DFT results

* the first transition state in the aqueous cleavage of the Al-O bond of Al(OH)F(H2O)-OAl(OH)2(H2O) (a cluster model of Al2O3) by HF with H3O⁺, 3 further explicit waters, etchant at 1 mol/L, its parts already together, a path on which the metal first binds the new group; at this point: Al-F forms and H transfer: B3LYP-D4/C-PCM Al–O distance to the leaving group 1.847 Å, magnitude of the imaginary frequency ν‡ 68 cm^-1, r(Al–F, forming) 2.964 Å, angle between the incoming and leaving groups at the reaction center 63 deg
* aqueous [Al(OH)3-OSi(OH)3]⁻, before any attack on the bond shown by the dash: B3LYP-D4/C-PCM (remark: continuum solvation is poor at so high a charge) Al–O distance to the leaving group 1.773 Å
* gaseous Al(CH3CH(CH3)O)I2: PBE0-D3(BJ) center-to-ligand Al-O distance 1.669 Å, r_min(Al–I) from the Al center to the ligand 2.446 Å, maximum Al-I bond length (center to ligand) 2.46 Å, intrinsic atomic orbital (IAO) charge on the central Al 0.82 e, Bader charge on the central Al 2.30 e
* second intermediate in the aqueous cleavage of the Al-O bond of Al(OH)2(H2O)-OSi(OH)3 (a cluster model of a silicate of Al) by HO2⁻ (keeping its O-O bond), 3 further explicit waters, etchant at 1 mol/L, a path on which the metal first binds the new group; at this point: with the bond whole and a new group other than water on the metal: B3LYP-D4/C-PCM Al–O distance to the leaving group 2.088 Å
* the gas-phase protolysis AlF3 + CH3CH(CH3)OH → Al(CH3CH(CH3)O)F2 + HF: ωB97X-D3(BJ) length of the newly formed Al–O bond in the first product 1.67 Å, Mayer's bond order for the new aluminum-oxygen bond in the first-listed product 1.24, Hirshfeld partial charge on the Al atom of the first product 0.77 e, distance between the newly bonded H and F atoms in the second product 0.93 Å, Mayer bond order of the new H-F bond in the second product 0.97
* third transition state in the aqueous cleavage of the Al-O bond of Al(OH)2(H2O)-OSi(OH)3 (a cluster model of a silicate of Al) by H2O2 (keeping its O-O bond), 3 further explicit waters, etchant at 1 mol/L, a path on which the metal first binds the new group; at this point: H transfer: B3LYP-D4/C-PCM Al–O distance to the leaving group 1.864 Å, magnitude of the imaginary frequency ν‡ 561 cm^-1
* gaseous Al(OiPr), name: isopropoxoaluminium: ωB97X-D3(BJ) d(Al–O) 1.676 Å
* the transition state of the gas-phase ligand exchange Ir(acac)(CO)2 + Al(CH3)3 → Ir(CH3)(CO)2 + Al(acac)(CH3)2, singlet path; acac: acetylacetonate: ωB97X-D3(BJ) length of the developing aluminum–oxygen bond 1.90 Å, MBO(Al···O) for the bond being formed 0.50
* gas-phase reaction Al(CH3CH(CH3)O)(CH3)2 + Si(O)(OSiH3)2 → Al(OSi(OSiH3)2(OCH(CH3)2))(CH3)2, second reactant: a molecular model of a silanone, which is an Si=O; surface modeled: silica: ωB97X-D3(BJ) Al–O interatomic distance for the bond that reacts in the first reactant 1.70 Å, Mayer bond index for the Al-O bond that reacts in the first reactant 1.14, Hirshfeld partial charge on the Al atom of the first reactant 0.61 e
* gas-phase reaction Al(CH3CH(CH3)O)(CH3)2 + Si(OH)(OSiH3)3 → Al(CH3)2(OH) + Si(OSiH3)3(OCH(CH3)2), second reactant: a molecular model of a lone silanol; surface modeled: silica: ωB97X-D3(BJ) length of the newly formed Al–O bond in the first product 1.71 Å, Mayer's bond order for the new aluminum-oxygen bond in the first-listed product 1.19, Hirshfeld partial charge on the Al atom of the first product 0.62 e, distance between the newly bonded Si and O atoms in the second product 1.62 Å, Mayer bond order of the new Si-O bond in the second product 1.22, reaction-site Si charge in product 2 (Hirshfeld partitioning) 0.60 e
* gaseous Al(acac)I2, acac: acetylacetonate: PBE0-D3(BJ) center-to-ligand Al-O distance 1.801 Å, center-to-ligand Al-I distance 2.486 Å, intrinsic atomic orbital (IAO) charge on the central Al 0.86 e, Bader charge on the central Al 2.39 e
* the second intermediate in the aqueous cleavage of the Al-O bond of Al(OH)2(H2O)-OSi(OH)3 (a cluster model of a silicate of Al) by NH2OH (by its O), 3 further explicit waters, etchant at 1 mol/L, a path on which the metal first binds the new group; at this point: with the bond whole and a new group other than water on the metal: B3LYP-D4/C-PCM Al–O distance to the leaving group 2.040 Å
* intermediate of the gas-phase reaction Al(CH3CH(CH3)O)(CH3)2 + cyclo[OSiH2OSiH2OSiH2OSiH2] → Al(OSiH2OSiH2OSiH2OSiH2OCH(CH3)2)(CH3)2, singlet, with both the old and the new bonds; second reactant: a molecular model of a siloxane ring of four Si; surface modeled: silica: ωB97X-D3(BJ) aluminum–oxygen distance for the bond that the reaction cleaves 1.81 Å, Al–O Mayer BO (bond cleaved in the reaction) 0.67, silicon–oxygen distance for the bond that the reaction cleaves 1.76 Å, Si–O Mayer BO (bond cleaved in the reaction) 0.78, r_Al–O (bond formed during the reaction) 1.89 Å, Al–O Mayer BO (bond made in the reaction) 0.55
* intermediate of the gas-phase ligand exchange Rh(acac)(cod) + AlH3 → RhH(cod) + AlH2(acac), singlet, with both the old and the new bonds; acac: acetylacetonate, cod: 1,5-cyclooctadiene: ωB97X-D3(BJ) r_Al–O (bond formed during the reaction) 1.82 Å, Al–O Mayer BO (bond made in the reaction) 0.72
* second transition state for Al–O bond cleavage by aqueous F⁻ in the Al2O3 cluster model Al(OH)F(H2O)-OAl(OH)2(H2O), 3 further explicit waters, etchant at 1 mol/L, a path on which the metal first binds the new group; at this point: Al-O breaks: B3LYP-D4/C-PCM Al–O distance to the leaving group 2.662 Å, magnitude of the imaginary frequency ν‡ 97 cm^-1
* the first transition state in the aqueous cleavage of the Al-O bond of Al(OH)2(H2O)-OAl(OH)2(H2O) (a cluster model of Al2O3) by oxalic acid, 3 further explicit waters, etchant at 1 mol/L, a path on which the metal first binds the new group; at this point: Al-O forms and 2 H transfers: B3LYP-D4/C-PCM Al–O distance to the leaving group 1.887 Å, magnitude of the imaginary frequency ν‡ 687 cm^-1, r(Al–O, forming) 2.156 Å, angle between the incoming and leaving groups at the reaction center 174 deg
* gaseous Al(OH)3: PBE0-D3(BJ) d(Al-O), centre to ligand 1.688 Å, IAO charge on the central Al 1.53 e, Bader charge of the central Al atom 2.52 e
* gas-phase reaction Al(CH3CH(CH3)O)(CH3)2 + cyclo[OSiH2OSiH2OSiH2] → Al(OSiH2OSiH2OSiH2OCH(CH3)2)(CH3)2, second reactant: a molecular model of a siloxane ring of three Si; surface modeled: silica: ωB97X-D3(BJ) (remark: the new group bends back onto the metal, which a surface may not allow; the bond is only partly broken in the product) Al···O distance for the cleaved bond in the product 1.96 Å, Mayer bond order of the broken Al-O bond in the product 0.43, distance between the newly bonded Al and O atoms in the product 1.75 Å, Mayer bond order (MBO) of the newly formed Al–O bond in the product 0.96, distance between the newly bonded Si and O atoms in the product 1.68 Å, Mayer bond order (MBO) of the newly formed Si–O bond in the product 0.92
* first transition state in the wet etching of Al2O3 by Cl⁻(aq), modeled as Al-O bond breaking in the Al(OH)2(H2O)-OAl(OH)2(H2O) cluster, 3 further explicit waters, etchant at 1 mol/L, a path on which the metal first binds the new group; at this point: Al-Cl forms: B3LYP-D4/C-PCM Al–O distance to the leaving group 1.852 Å, magnitude of the imaginary frequency ν‡ 60 cm^-1, r(Al–Cl, forming) 2.803 Å, angle between the incoming and leaving groups at the reaction center 178 deg
* the first transition state in the aqueous cleavage of the Al-O bond of Al(OH)2(H2O)-OSi(OH)3 (a cluster model of a silicate of Al) by HO2⁻ (keeping its O-O bond), 3 further explicit waters, etchant at 1 mol/L, a path on which the metal first binds the new group; at this point: Al-O forms and 2 H transfers: B3LYP-D4/C-PCM Al–O distance to the leaving group 1.781 Å, magnitude of the imaginary frequency ν‡ 317 cm^-1, r(Al–O, forming) 2.222 Å, angle between the incoming and leaving groups at the reaction center 83 deg